Computed values

formula & space group & functional & remark & formation energy [eV/atom] & measured \\
\hline
Al2GeSi & Cm & WC & - & 0.12 & - \\
W3N & P6322 & rev-vdW-DF2 & - & -0.12 & - \\
SnCdSe2 & P63mc & rev-vdW-DF2 & - & -0.33 & - \\
NiAuBi3 & P21/m & PET-OMat-S (machine-learned potential) & - & -0.02 & - \\
Ag2SbAlSe4 & I-4 & LDA & - & -0.26 & - \\
BiSbOS2 & P4/nmm & rVV10 & - & -0.79 & - \\
In6P4SbAs & Cm & PET-MAD-S 1.6+D3(BJ) (machine-learned potential) & - & -0.31 & - \\
Be3Hg2ZnSe6 & P3m1 & HSE06 & - & -0.60 & - \\
Ge4S2SeTe & R3m & PBEsol & doubtful: the cell's symmetry or starting geometry may have kept it from a lower structure & -0.21 & - \\
K2TiH5 & P4/mmm & PET-OMat-S (machine-learned potential) & - & -0.13 & - \\
KCaAs & P4/nmm & PBEsol & - & -0.85 & - \\
MgZrZn2 & Fm-3m & LDA & - & -0.18 & - \\
Ca2AlBiO6 & I4/m & r²SCAN & - & -2.50 & - \\
Li2NaInCl6 & R3 & r²SCAN & - & -1.80 & - \\
ZrNiCuAl & P-3m1 & HSE06 & - & -0.52 & - \\
Ti3WC2As2 & P3m1 & PET-OMat-S (machine-learned potential) & - & -0.71 & - \\
TiTaAgAl5 & P4/mmm & SevenNet-l3i5 (machine-learned potential) & - & -0.23 & - \\
CsLiNiF6 & P312 & PBEsol & - & -2.20 & - \\
CuGaZn & P4/nmm & HSE06 & doubtful: it includes the strain energy of another functional's geometry & 0.01 & - \\
W2TiC2Si & Cm & r2SCAN+D3(BJ) & - & -0.03 & - \\
Na2TlBiIBr5 & P1 & PET-OMat-S (machine-learned potential) & - & -1.19 & - \\
ScTi2RuN & I4/mcm & SevenNet-0 (machine-learned potential) & - & -0.99 & - \\
NiInCu2 & I-4m2 & MACE-MPA-0 (machine-learned potential) & - & -0.02 & - \\
Zn4SSeTe2 & R3m & r²SCAN & - & -0.69 & - \\
Mg2Ga & P4/nmm & LDA & doubtful: it includes the strain energy of another functional's geometry & -0.10 & Mg2Ga (P-62c): formation enthalpy = -35.1 kJ/mol, or -0.12126 eV/atom (referred to solid Mg and solid Ga) \\
YPdGa2 & R-3m & rSCAN & doubtful: it includes the strain energy of another functional's geometry & -0.80 & - \\
RbPN2 & Fd-3m & RPA@r2SCAN & doubtful: it includes the strain energy of another functional's geometry & -0.52 & - \\
TiCuAl2 & P4/mmm & LDA & - & -0.42 & - \\
ordered Si0.5Ge0.1Sn0.4 & I-4m2 & HSE06 & - & 0.15 & - \\
cubic TiS2 & Fd-3m & SevenNet-0 (machine-learned potential) & - & -1.28 & TiS2 (hexagonal, P-3m1): formation enthalpy = -407.1 kJ/mol, or -1.406 eV/atom (298 K) \\
YTaN2 & R-3m & RPA@r2SCAN & - & -1.49 & - \\
Ga6P5As & Pmm2 & r²SCAN & - & -0.51 & - \\